First-principles data

c-elemental silicon, Ge_i, charge +1, spin 1/2, about C3v symmetry, nucleus: Si with 4 Si at 2.36 Å, 6.75 Å from the atom with the most spin by DD-PBE0 on HSE06 geometries (remark: this charge is never the stable one; probably depends on the cell's size; the isotropic part lacks core polarization) => isotropic ²⁹Si hyperfine coupling a -13.4 MHz, axial ²⁹Si hyperfine coupling b (A∥ = a + 2b) -0.37 MHz
4H-carborundum, (N_C–F_i) defect complex, 4H polytype, charge +1, spin 1/2, on the quasi-cubic site of C, about Cs symmetry, nucleus: Si with 1 N at 1.79 Å and 3 C at 1.86 to 1.88 Å, 1.79 Å from the atom with the most spin, mean of 2 alike by PBEsol on HSE06 geometries (remark: this charge is never the stable one; the isotropic part lacks core polarization) => isotropic ²⁹Si hyperfine coupling a 2.13 MHz, axial ²⁹Si hyperfine coupling b (A∥ = a + 2b) -1.31 MHz
beta-trisilicon tetranitride, As_N, charge -1, spin 1/2, on the N site with 3 Si at a mean 1.74 Å, about C1 symmetry, nucleus: Si with 4 N at 1.70 to 1.73 Å, 4.75 Å from the atom with the most spin by hybrid DFT (HSE06) (remark: this charge is never the stable one; the isotropic part lacks core polarization) => isotropic ²⁹Si hyperfine coupling a -70.6 MHz, axial ²⁹Si hyperfine coupling b (A∥ = a + 2b) -3.42 MHz
alpha-quartz SiO2 [P3221], Sn on Si's site next to interstitial O, charge +2, spin 1, about C1 symmetry, nucleus: Si with 4 O at 1.56 to 1.92 Å, 2.77 Å from the atom with the most spin by PBEsol on HSE06 geometries (remark: the isotropic part lacks core polarization) => isotropic ²⁹Si hyperfine coupling a -13.3 MHz, axial ²⁹Si hyperfine coupling b (A∥ = a + 2b) -2.75 MHz